Task: estimate the hybrid DFT (HSE06) result for a (001) film of RbAgS3 (about 10 Å thick (on the ordered crystal's own axes), with Se for the outermost S).
Answer: electron affinity 2.88 eV

Q: What does HISS give for BiPt8PdSc2 (I4/mmm, #139) (well-separated dopants) (remark: doubtful: it includes the strain energy of another functional's geometry)?
A: The interaction energy of the pair (negative for attraction) is -0.056 eV.

Task: estimate the DFT (PBEsol) result for a neutral lanthanum vacancy (next to 1 Cu, 3 La and 12 Pd) in CuPd8La3 (Cm, #8) (36-atom simulation cell, with respect to the elemental phases).
Answer: defect formation energy 2.85 eV

Q: What does LAK give for a neutral magnesium interstitial in Sn2YMg (I-42m, #121) (32-atom simulation cell, with respect to the elemental phases) (remark: doubtful: it includes the strain energy of another functional's geometry)?
A: The defect formation energy is 1.18 eV.

Q: What does DFT (r2SCAN) give for a bismuth substitutional on tellurium in AlCd2AgTe4 (I-42m, #121) (sublattice concentration 1/16)?
A: The substitution energy is 1.94 eV.

Q: What does DFT (r2SCAN) give for an oxygen substitutional on phosphorus (4-fold site) in Cu4LaP3 (P4/mmm, #123) (sublattice concentration 1/12) (remark: doubtful)?
A: The substitution energy is -0.52 eV.

Q: What does DFT (PBEsol) give for ordered Mg3In0.5Al0.5 (P4/mmm, #123)?
A: The bulk modulus is 44 GPa.

Q: What does DFT (r2SCAN) give for HgNaSe (C2/m, #12)?
A: The energy of formation is -0.71 eV/atom.

Task: estimate the DFT (r2SCAN) result for Ge substituting for Ga in defect stannite ZnGa2Se4 (I-42m) (1 in 10).
Answer: net spin moment of the cell 0.995 μB and largest spin moment on one atom 0.153 μB

Task: estimate the rVV10 result for a 2D sheet of InSbSe (Pm, #6) (1L nanosheet).
Answer: hole mass (harmonic mean over directions) 3.586 m_e

Task: estimate the optB86b-vdW result for a lead substitutional on tin in Sn2Pt4LaCa (P-6m2, #187) (sublattice concentration 1/8).
Answer: density of states within about 0.4 eV of the Fermi level 0.507 states/eV per atom

Task: estimate the DFT (r2SCAN) result for the (11-20) face of LuFrS2 (R-3m, #166) (9.9 Å thick film).
Answer: surface energy 0.55 J/m2

Q: What does PET-OMat-S (machine-learned potential) give for the (100) face of AuZr2Ge2 (P4/mbm, #127) (6.8 Å thick film)?
A: The surface energy is 1.42 J/m2.

Task: estimate the HSE12s result for the (001) face of ZnSr2O3 (C2/c, #15) (17.7 Å thick film).
Answer: electron affinity 1.81 eV

Q: What does DFT (PBEsol) give for the (100) face of Nb4TiGe3 (I4/mcm, #140) (10.1 Å thick film)?
A: The surface energy is 2.61 J/m2.

Task: estimate the optB88-vdW result for the (100) face of InCaN (P4/nmm, #129) (10.9 Å thick film).
Answer: density of states within about 0.2 eV of the Fermi level 0.162 states/eV per atom

Task: estimate the BEEF-vdW result for MoW3Rh8 (Cm) (remark: doubtful: it includes the strain energy of another functional's geometry).
Answer: energy of formation -0.22 eV/atom

Q: What does WC give for AlGa6InSb8 (P1, #1)?
A: The calculated gap between filled and empty levels is 0.030 eV.

Q: What does rVV10 give for Mg4Se2I3Br (Cm, #8)?
A: The calculated band gap is 2.36 eV.

Task: estimate the WC result for Sc3As2S (P-3m1, #164).
Answer: calculated band gap 0.00 eV

Task: estimate the hybrid DFT (HSE06) result for pyrite LiO2 (remark: doubtful: it includes the strain energy of another functional's geometry).
Answer: energy of formation -0.55 eV/atom

Q: What does TM give for a neutral strontium antisite on the antimony site (3-fold site) in Pd4Sr3Sb4 (Pmmm, #47) (33 atoms per supercell)?
A: The density of states within about 0.4 eV of the Fermi level is 0.341 states/eV per atom.

Task: estimate the SG4 result for a 2D sheet of MoW2S4Te2 (Cm, #8) (1L nanosheet) (remark: doubtful).
Answer: electron affinity 3.13 eV

Q: What does optB88-vdW give for the (001) surface of Pd5Se2 (C2/c) (13.6 Å film)?
A: The density of states within about 0.2 eV of the Fermi level is 0.577 states/eV per atom.